First-principles data

formula, space group, system, functional, result, measured
YAuCuIn, -, "(110)-oriented slab, about 10 Å thick, with Ag for the outermost Au", DFT-PBEsol, density of states within about 0.2 eV of the Fermi energy 0.640 states/eV per atom, -
Heusler TiCo2Al, Fm-3m, -, DFT-PBEsol, net magnetic moment μ 0.24 μB per atom, saturation moment per atom 0.175 μB (L2_1)
PtIn2, "Fm-3m, no. 225", "W on the Pt site (W_Pt), 1 in 8", MS0, density of states within about 0.4 eV of the Fermi energy 0.449 states/eV per atom, -
PtPdNi2, "R-3m, no. 166", -, WC, density of states within about 0.2 eV of the Fermi energy 1.501 states/eV per atom; ⟨vF⟩ 2.942 10⁵ m/s; spin polarisation in the vicinity of the Fermi level -73.31 %; largest single-site spin moment (m_max) 0.797 Bohr magnetons, -
hexagonal-diamond Ge, "P6_3/mmc, no. 194", "substitutional Br (Br_Ge), 1 in 48", DFT-PBEsol, calculated occupied-unoccupied gap 0.000 eV, -
PtNiCuAl, Pmmm, "neutral Cu vacancy, 32-atom cell, from the pure elements", DFT (r2SCAN), defect formation energy 1.46 eV, -
Heusler ScCu2Ga(110) surface, "Fm-3m, no. 225", 4.3 Å film, DFT-PBEsol, work function Φ 3.76 eV, -
ordered ZnS0.5Te0.5, "P3m1, no. 156", "neutral Zn monovacancy (V_Zn) (site 4 of 8), 48-atom cell", DFT-PBEsol, mean outward displacement of first-shell atoms from the defect site 0.097 Å; greatest distance moved by any host atom 0.231 Å, -